compound & space group & method & result \\
\hline
Nb₂Pd₃S₈ & Pbam, No. 55 & DFT (r2SCAN) & m_e*[001] 0.31 m0; conduction-band effective mass along a 13 m0; m_e* along b 19 m0 \\
Lu₂GeO₅ & C2/c, No. 15 & DFT (r2SCAN) & electron effective mass at 14° from the normal to the bc plane 0.40 m0; m_e* along b 0.43 m0; m_e* (14° from [001]) 0.46 m0 \\
RaMn₂P₂ & I4/mmm, No. 139 & DFT (r2SCAN) & electron effective mass in the ab plane 0.33 m0; m_e*[001] 0.87 m0 \\
olivine-type Mn₂SnSe₄ & - & r²SCAN+rVV10 & m_e* along b 0.64 m0; m_e*[001] 1.1 m0; conduction-band effective mass along a 2.9 m0 \\